Calculated properties

At the rev-vdW-DF2 level, a sheet of monoclinic Cl₃Cr (thickness 1 layer) shows an average nearest-neighbor distance of 2.342 Å, a thickness d from the bottommost to the topmost atom of 2.669 Å and a unit cell dimension a of 5.952 Å.
At the GGA-PBE level, the (010) surface of CaCdZn (space group Ima2) (4.0 Å film) shows an average nearest-neighbor distance of 2.815 Å, a film thickness measured between the outermost atomic centers of 2.744 Å and a smallest interatomic separation of 2.650 Å.
According to LDA, a (112̄0)-oriented surface of C₂NbTa (space group R3̄m, rhombohedral) (thickness t = 7.8 Å) has an average nearest-neighbor distance of 2.123 Å, a film thickness measured between the outermost atomic centers of 6.237 Å and a smallest interatomic separation of 2.057 Å.
According to GGA-PBEsol, a (110)-oriented surface of BaO₂Sr (space group P4/mmm, tetragonal) (thickness t = 8.0 Å) has an average nearest-neighbor distance of 2.570 Å, a film thickness measured between the outermost atomic centers of 5.553 Å and a smallest interatomic separation of 2.461 Å.
At the GGA-PBEsol level, a (112̄0)-oriented surface of InN₂Sc (space group R3̄m, rhombohedral) (thickness t = 6.5 Å) shows an average nearest-neighbor distance of 2.116 Å, a film thickness measured between the outermost atomic centers of 4.743 Å and a smallest interatomic separation of 2.059 Å.
According to LDA, a (010)-oriented surface of BaCuO₃Sr (space group Imm2, orthorhombic) (thickness t = 4.0 Å) has an average nearest-neighbor distance of 2.064 Å, a film thickness measured between the outermost atomic centers of 2.833 Å and a smallest interatomic separation of 1.838 Å.
At the GGA-PBEsol level, the (110) surface of LiZn (space group Pm-3m) (17.2 Å film) shows an average nearest-neighbor distance of 2.649 Å, a film thickness measured between the outermost atomic centers of 16.58 Å and a smallest interatomic separation of 2.591 Å.
According to r²SCAN, a (001)-oriented surface of CN₂Ti₃ (space group I4/mmm, tetragonal) (thickness t = 19.1 Å) has an average nearest-neighbor distance of 2.102 Å, a film thickness measured between the outermost atomic centers of 17.22 Å and a smallest interatomic separation of 2.015 Å.
According to r²SCAN, a (100)-oriented surface of Pb₂Se₃Sn (space group I4/mmm, tetragonal) (thickness t = 6.4 Å) has an average nearest-neighbor distance of 2.952 Å, a film thickness measured between the outermost atomic centers of 4.229 Å and a smallest interatomic separation of 2.906 Å.
According to GGA-PBE, a (010)-oriented surface of As₂Ga₃P (space group Imm2, orthorhombic) (thickness t = 6.0 Å) has an average nearest-neighbor distance of 2.424 Å, a film thickness measured between the outermost atomic centers of 4.494 Å and a smallest interatomic separation of 2.396 Å.
According to GGA-PBE, a (100)-oriented surface of CoCu (space group C2/m, monoclinic) (thickness t = 16.5 Å) has an average nearest-neighbor distance of 2.442 Å, a film thickness measured between the outermost atomic centers of 14.58 Å and a smallest interatomic separation of 2.371 Å.
At the GGA-PBE level, a (112̄0)-oriented surface of wurtzite SZn (space group P6₃mc, hexagonal) (thickness t = 3.8 Å) shows an average nearest-neighbor distance of 2.266 Å, a film thickness measured between the outermost atomic centers of 2.178 Å and a smallest interatomic separation of 2.266 Å.
At the PBE+D3(BJ) level, a sheet of HfSe₂Te₂Zr (space group Pm, monoclinic) (3-layer slab) shows an average nearest-neighbor distance of 2.734 Å, a thickness d from the bottommost to the topmost atom of 16.16 Å and an avg. interlayer spacing of 6.377 Å.
According to GGA-PBEsol, the (111) surface of Ti3Ag (space group Pm-3m) (11.7 Å film) has an average nearest-neighbor distance of 2.803 Å, a film thickness measured between the outermost atomic centers of 9.320 Å and a smallest interatomic separation of 2.784 Å.
According to GGA-PBEsol, a (110)-oriented surface of C₂HfTa (space group P4/mmm, tetragonal) (thickness t = 4.5 Å) has an average nearest-neighbor distance of 2.194 Å, a film thickness measured between the outermost atomic centers of 2.308 Å and a smallest interatomic separation of 2.140 Å.
According to r²SCAN, a (001)-oriented surface of scheelite LaNbO₄ (thickness t = 11.7 Å) has an average nearest-neighbor distance of 1.957 Å, a film thickness measured between the outermost atomic centers of 10.46 Å and a smallest interatomic separation of 1.823 Å.
According to GGA-PBE, a (100)-oriented surface of CdK₂Se₄Si (space group I4̄, tetragonal) (thickness t = 11.3 Å) has an average nearest-neighbor distance of 2.590 Å, a film thickness measured between the outermost atomic centers of 10.24 Å and a smallest interatomic separation of 2.217 Å.
At the GGA-PBEsol level, a (112̄0)-oriented surface of BrClCuLi (space group P3m1, trigonal) (thickness t = 11.6 Å) shows an average nearest-neighbor distance of 2.307 Å, a film thickness measured between the outermost atomic centers of 10.35 Å and a smallest interatomic separation of 2.217 Å.
At the GGA-PBE level, a (100)-oriented surface of marcasite-type CuSe₂ (thickness t = 5.1 Å) shows an average nearest-neighbor distance of 2.380 Å, a film thickness measured between the outermost atomic centers of 4.543 Å and a smallest interatomic separation of 2.367 Å.
At the GGA-PBE level, a (010)-oriented surface of BiNbO₄ (space group P2/c, monoclinic) (thickness t = 5.7 Å) shows an average nearest-neighbor distance of 1.959 Å, a film thickness measured between the outermost atomic centers of 4.701 Å and a smallest interatomic separation of 1.807 Å.
At the GGA-PBE level, a (110)-oriented surface of GdScSi₂ (space group Amm2, orthorhombic) (thickness t = 8.4 Å) shows an average nearest-neighbor distance of 2.622 Å, a film thickness measured between the outermost atomic centers of 7.027 Å and a smallest interatomic separation of 2.408 Å.
According to GGA-PBE, a (001)-oriented surface of NbO₄Y (space group P2/c, monoclinic) (thickness t = 8.0 Å) has an average nearest-neighbor distance of 1.938 Å, a film thickness measured between the outermost atomic centers of 7.294 Å and a smallest interatomic separation of 1.827 Å.
At the GGA-PBEsol level, a (112̄0)-oriented surface of AlAs₄In₂Sc (space group P3m1, trigonal) (thickness t = 6.3 Å) shows an average nearest-neighbor distance of 2.541 Å, a film thickness measured between the outermost atomic centers of 4.798 Å and a smallest interatomic separation of 2.409 Å.
At the GGA-PBEsol level, a (100)-oriented surface of O₄SiTi (space group Pmn2₁, orthorhombic) (thickness t = 8.4 Å) shows an average nearest-neighbor distance of 1.731 Å, a film thickness measured between the outermost atomic centers of 7.434 Å and a smallest interatomic separation of 1.640 Å.